compound, space group, system, method, remark, result
ordered Mg0.4Zn0.6S, Imm2, -, DFT (PBEsol), -, theoretical energy gap 2.44 eV
PbMgSe2, Pmc21, -, hybrid DFT (HSE06), -, density 5.095 g/cm3; average nearest-neighbour interatomic distance 2.644 Å; unit-cell edge length a 4.297 Å; lattice constant b 9.119 Å; unit-cell edge length c 6.478 Å; average distance from the Mg site to its 4 nearest neighbors 2.586 Å
Na2AlH5, P4/mmm, biaxially strained by +3.6% in the (110) plane, r2SCAN+rVV10, -, theoretical energy gap 2.23 eV
BaGe7P12, R-3, biaxially strained by +2% in the (0001) plane, MACE-MPA-0 (machine-learned potential), -, average volume per atom 22.3 A^3/atom
Be2Mg3Se2Te3, R3m, "+2% biaxial strain in the (0001) plane, other dimensions held", hybrid DFT (HSE06), -, theoretical energy gap 2.26 eV
RuNi2Al3, P4/mmm, -, DFT (PBEsol), -, DOS near E_F (about ±0.2 eV) 0.372 states/eV per atom
CdSnBr6, P3, -, DFT (PBEsol), -, heat of formation -0.79 eV/atom
LiS, P63/mmc, "+4.5% (0001) biaxial strain, out-of-plane dimension fixed", MS-PBEl, -, effective mass of electrons 0.66 m0
V6Cr5Al, Immm, -, hybrid DFT (HSE06), -, theoretical energy gap 0.00 eV
KAg3ZnC6N6, P312, -, DFT (r2SCAN), doubtful: it relaxed to a cell whose proportions differ from the given one's by over 8%, heat of formation 0.13 eV/atom
Rb4Te3Se, Pm, -3% biaxial strain in the (001) plane, DFT (PBEsol), -, average volume per atom 35.3 A^3/atom
CoPt2Ni3Si6, P4mm, -, hybrid DFT (HSE06), -, DOS near E_F (about ±0.4 eV) 0.130 states/eV per atom
Ag2MoBr6, R-3, -0.5% strain applied along the [11-20] axis, r2SCAN+rVV10, -, mean transverse normal strain 0.191 %
ReZr2S2Se4, P3m1, -, r2SCAN+rVV10, -, average volume per atom 23.6 A^3/atom
VGa, Cmcm, -, DFT (PBEsol), without LO-TO splitting, highest phonon wavenumber at q = 0 (without LO–TO splitting) 315 cm-1
IrWO4, I41md, -, TPSS, doubtful: it includes the strain energy of another functional's geometry, heat of formation -1.27 eV/atom